Simulation summary

According to ωB97M-V/C-PCM//B3LYP-D4, the aqueous oxidation of the Ge-Si bond of Ge(OH)3-SiH3 (a cluster model of SiGe) by peracetic acid with HF (3 further explicit waters, etchant at 1 mol/L, its parts already together, multistep oxidation) (remark: this method missed its lab check) has a Gibbs energy of the ninth transition state relative to the separated reactants (Ge-O forms, O-O breaks and 3 H transfers, 25 °C) of 28.8 kJ/mol and a Gibbs free energy of the product complex relative to the separated reactants at 25 °C of -457.3 kJ mol⁻¹.